Simulation summary

Q: What does DFT (r2SCAN) give for Li5NpSe5 in C2/m, monoclinic?
A: The formation energy per atom is -1.3 eV per atom.

Q: What does DFT (r2SCAN) give for PaAmO4 in P4/mmm, tetragonal?
A: The abs(m_spin) on Am (SOC) is 5.24 μ_B.

Q: What does DFT (r2SCAN) give for Ta4Al5 in I4/mmm, tetragonal?
A: The computed band gap including spin-orbit coupling is 0.00 eV.

Task: estimate the DFT (r2SCAN) result for Sr2Pd5Ga3 in Ibam, orthorhombic.
Answer: optical absorption per unit volume of a small spherical particle in water between 400 and 700 nm 27 μm²/μm³ and optical absorption per unit volume of a small spherical particle in water between 700 and 1350 nm 4.6 μm²/μm³

Task: estimate the hybrid DFT (HSE06) result for InHTe in C2/m.
Answer: computed VBM–CBM gap 1.9 eV

Task: estimate the r2SCAN+U result for NaPuW2O8 in I-4, tetragonal.
Answer: total magnetic moment per atom 0.4 μB per atom

Q: What does r2SCAN+rVV10 give for KLiSr2Cl6 in R3, rhombohedral?
A: The electron effective mass m_n* (density of states) is 0.46 mₑ, the N_C (300 K) is 7.7e+18 cm⁻³, the energy distance from the lowest conduction band to the next is 1.29 eV, the effective mass of holes is 14 mₑ, the valence-band density-of-states effective mass is 13 mₑ and the VB effective density of states at 300 K is 1.1e+21 cm⁻³.

Q: What does r2SCAN+U give for YbMnF7 in P21, monoclinic?
A: The electron effective mass along [010] is 33 mₑ.

Q: What does hybrid DFT (HSE06) give for Cs2UI5Br in Cm?
A: The computed direct gap E_g^dir is 2.71 eV.

Q: What does DFT (r2SCAN) give for Ni4AlSi in C2/m, monoclinic?
A: The optical absorption per unit volume of a small spherical particle in water between 400 and 700 nm is 26 μm²/μm³ and the optical absorption per unit volume of a small spherical particle in water between 700 and 1350 nm is 6.3 μm²/μm³.

Q: What does DFT (r2SCAN) give for MnScAlS4 in Imma, orthorhombic?
A: The a-axis electron effective mass is 0.47 mₑ, the electron effective mass along [010] is 0.58 mₑ and the effective mass of electrons along the crystallographic c axis is 0.64 mₑ.

Task: estimate the r2SCAN+rVV10 result for C5H6N2O2 in Ibam, orthorhombic.
Answer: effective mass of electrons along the crystallographic c axis 3.8 mₑ, electron effective mass along [010] 5.5 mₑ and a-axis electron effective mass 31 mₑ